Calculated properties

A C atom (bonded to 2 H and C, and to Ru of the surface) of intact adsorbed (2,4-dimethylpentadienyl)(ethylcyclopentadienyl)ruthenium on bare RuAl (110) substrate (coverage 1.00 per nm²) was studied in r2SCAN+rVV10 (remark: partly dissociated, with a bond stretched by over 18%), where its minimum C–H bond length equals 1.08 Å, its longest C–H bond equals 1.09 Å, its r(C-C) equals 1.43 Å, its interatomic distance of the C-Ru bond (adsorbate to substrate) equals 2.30 Å and its height relative to the topmost heavy atom of the surface before adsorption equals 2.2 Å.